1. a free-standing (011) film of 5 cation layers cut from polar orthorhombic (Pca21) Hf0.5Zr0.5O2, polar axis c, Hf and Zr in alternate planes, bare: r2SCAN+rVV10 (remark: not checked against measurements; it may have no barrier to the lower form; only metastable) distance between cation planes 1 and 2, counting from the positively polarised side 1.382 Å, distance between cation planes 2 and 3, counting from the positively polarised side 1.974 Å, distance between cation planes 3 and 4, counting from the positively polarised side 1.860 Å, distance between cation planes 4 and 5, counting from the positively polarised side 1.560 Å